Calculations on TaWMo (I4mm) with r²SCAN yield an unscreened intraband plasma energy of 6.75 eV, a lowest unscreened intraband plasma energy over electric-field directions of 6.23 eV, a lowest plasmon frequency of 10.43 eV, a LSPR quality factor −ε′/ε″ (λ = 633 nm) of 0.03, an absorptance averaged over the solar spectrum in the opaque limit of 37 % and a luminous transmittance T$_{lum}$ for a 10 nm thin film of 20 %.